Computed values

When F substituting for O in Cs3PtO4 in I4/mmm (1 in 16) is calculated with HSE06 (remark: doubtful: the cells may differ in a second way, such as a distortion that only some of them made, so their differences needn't come from the stated change), the substitutional energy is -3.9 eV.
When Se substituting for vanadium (Se(V)) in CaO5V2 in #59 (on 1 of 8 sublattice sites) is calculated with r²SCAN (remark: doubtful: it includes the strain energy of another functional's geometry), the substitutional energy is 6.9 eV.
We ran HSE06 on As substituting for Sb (As(Sb)) in Ga4Sb2SeSn in #121 (on 1 of 10 sublattice sites) and found that its substitutional energy is -0.4 eV.
We ran optPBE-vdW on Ge substituting for Ga (Ge(Ga)) in Ga2S3 in #109 (on 1 of 16 sublattice sites) (remark: doubtful: it includes the strain energy of another functional's geometry) and found that its substitutional energy is 1.9 eV.
We ran r2SCAN+D3(BJ) on Se substituting for N (Se(N)) in AgH4NS4W in #82 (on 1 of 4 sublattice sites) and found that its substitutional energy is 3.6 eV.
When Hf substituting for Zr (Hf(Zr)) (13-fold site) in NZnZr6 in #2 (on 1 of 18 sublattice sites) is calculated with PET-MAD-S 1.6 (machine-learned potential), the substitutional energy is 0.1 eV.
We ran r2SCAN+rVV10 on S substituting for O (4-fold site) in La2MoO6 in I41/acd (1 in 24) and found that its substitutional energy is 4.4 eV.
When Li substituting for Mg (Li(Mg)) (site 1 of 3) in ordered Mg0.75Zn0.25O in #8 (on 1 of 12 sublattice sites) is calculated with PBEsol, the substitutional energy is 3.6 eV.
When Cl substituting for Se (Cl(Se)) (site 1 of 4) in Pb7S3Se4 in #8 (on 1 of 12 sublattice sites) is calculated with PET-OMAD-S (machine-learned potential), the substitutional energy is -0.6 eV.
We ran MACE-MPA-0+D3(BJ) (machine-learned potential) on Sc substituting for Ga (Sc(Ga)) (site 2 of 2) in Ga4O7Sr in #15 (on 1 of 8 sublattice sites) and found that its substitutional energy is -3.3 eV.
We ran r2SCAN+D3(BJ) on Te substituting for Se in rock-salt MgSe in Fm-3m (1 in 27) and found that its substitutional energy is 1.3 eV.
When Ba substituting for Rb (Ba(Rb)) in Br2F4Rb2Se in #139 (on 1 of 8 sublattice sites) is calculated with r²SCAN, the substitutional energy is -2.4 eV.
We ran PBEsol on S substituting for O in Ba2LaTaO6 in R-3 (1 in 18) and found that its substitutional energy is 2.7 eV.
When K substituting for Sr (K(Sr)) in Au4SnSr in #216 (on 1 of 4 sublattice sites) is calculated with r2SCAN+D3(BJ) (remark: doubtful: it includes the strain energy of another functional's geometry), the substitutional energy is 1.8 eV.
When P substituting for C (site 1 of 4) in Ge7Si5C4 in P1 (1 in 8) is calculated with HSE06 (remark: doubtful: it includes the strain energy of another functional's geometry), the substitutional energy is -1.2 eV.
We ran HSE06 on Rb substituting for K in K2NaZnF6 in I4/m (1 in 6) (remark: doubtful: the cell isn't fully relaxed) and found that its substitutional energy is 0.1 eV.
When Ca substituting for Ir (Ca(Ir)) in D019 Ir3Mo (on 1 of 18 sublattice sites) is calculated with PET-OMAD-S (machine-learned potential), the substitutional energy is 2.7 eV.
When Cu substituting for Ir (Cu(Ir)) in Ir2Y5 in #2 (on 1 of 8 sublattice sites) is calculated with HSE06, the substitutional energy is 2.2 eV.
We ran HSE06 on Y substituting for vanadium (Y(V)) in Cu3Au-type Pt3V (on 1 of 8 sublattice sites) and found that its substitutional energy is -0.8 eV.
When Nb substituting for Hf (Nb(Hf)) (site 1 of 2) in CaHf4S8 in #166 (on 1 of 8 sublattice sites) is calculated with PBEsol (remark: doubtful), the substitutional energy is 1.5 eV.
When Ga substituting for Ge (Ga(Ge)) (site 1 of 3) in Co6Ge4HfSi2 in #149 (on 1 of 12 sublattice sites) is calculated with HSE06 (remark: doubtful: it includes the strain energy of another functional's geometry), the substitutional energy is 0.4 eV.
When Ca substituting for Cu (Ca(Cu)) in Cu2I4Zn in #121 (on 1 of 10 sublattice sites) is calculated with N12 (remark: doubtful), the substitutional energy is -0.9 eV.
When Nb substituting for Sc in ScZrRuIr in F-43m (1 in 8) is calculated with PET-OMAD-S (machine-learned potential), the substitutional energy is 1.4 eV.
We ran r2SCAN+D3(BJ)-ATM+SOC on Cd substituting for Hg (Cd(Hg)) in AgCuGeHgTe4 in #82 (on 1 of 5 sublattice sites) (remark: doubtful: it includes the strain energy of another functional's geometry) and found that its substitutional energy is -0.6 eV.